First-principles data

1. orthorhombic HgCdS₂ (space group Pna2₁, orthorhombic), Hg_Cd center, under the most favorable growth conditions for the defect: r2SCAN+rVV10 with HSE06 band edges formation energy with Fermi level at valence band top (charge +2) 0.38 eV, formation energy with Fermi level at valence band top (charge 0) 0.09 eV
2. tetragonal BaAu₂O₄ (space group I4₁/a, tetragonal), C_O center: r2SCAN with HSE06 band edges (remark: further charges may be stable) zero phonon line (hole capture at charge -1) 2.22 eV, relaxation energy (hole capture at charge -1) 0.38 eV, mean phonon energy (hole capture at charge -1) 40 meV, lower bound on the Huang Rhys factor (hole capture at charge -1) 9.6, classical barrier to nonradiative capture (hole capture at charge -1) 2.22 eV, emission peak if radiative (hole capture at charge -1) 1.84 eV